DFT results

crystal & symmetry & functional & states at the Fermi level [per eV per atom] \\
\hline
orthorhombic YCo$_2$Al$_{10}$ & #63 & DFT (r2SCAN) & 0.32 \\
triclinic BiSbP & #2 & r2SCAN+rVV10 & 0.17 \\
RbPdPu2S4 & Cmcm & DFT (r2SCAN) & 0.57 \\
Sc2AgSi2 & P4/mbm & DFT (r2SCAN) & 0.51 \\